Simulation summary

Q: What does r²SCAN+rVV10 give for BaSnO₂ (No. 99)?
A: The hole effective mass (harmonic mean over directions) is 0.965 m_e.

Q: What does WC give for AgCuHgI₄ (No. 16)?
A: The hole effective mass (harmonic mean over directions) is 0.522 m_e.